Within r2SCAN, Bi incorporated on the Sb sublattice (BiSb) (site 1 of 2) in scandium tin antimonide Sc8SnSb5 in No. 82 (site fraction 1/10) is found to have a N(E) within ~0.4 eV of E_F of 0.923 states/eV per atom.

Within r2SCAN, Y6PAs5 in C2/m is found to have a N(E) within ~0.4 eV of E_F of 0.078 states/eV per atom.

Ta3WB4 in Cm was studied in r2SCAN, where its N(E) within ~0.4 eV of E_F equals 0.270 states/eV per atom and its WB–TaB mixing energy (Cmcm endmembers as reference) equals -11.63 meV per atom.

TiPt3S3Te4Se in Cm was studied in rev-vdW-DF2, where its N(E) within ~0.4 eV of E_F equals 0.320 states/eV per atom and its TiPt3S3Se5–TiPt3S3Te5 mixing energy (Cm endmembers as reference) equals 4.066 meV per atom.